1. amorphous In-Ga-Zn-O (In:Ga:Zn = 3:2:1), O atom (neighbours In at 2.06 Å (which has 4 O), In at 2.21 Å (5 O), In at 2.21 Å (6 O), In at 2.37 Å (6 O); 2.76 Å from the defect) at an O vacancy (charge +2; the missing O was bonded to 4 In; nearest metals In at 2.2 Å, In at 2.4 Å, In at 2.5 Å, In at 2.5 Å and In at 3.0 Å), spectrum broadened by 1 eV, photon energies calibrated using the experimental ZnO peak: r²SCAN with half a core hole (remark: not checked against measurements; a learned potential made the glass) O K-edge XAS peak cross-section (1st of 3 peaks) 1.01 Mb, O K-edge XAS intensity at the top of peak 2 of 3 (as a cross section) 1.03 Mb, oxygen K-edge X-ray absorption cross section at peak 3 of 3 0.44 Mb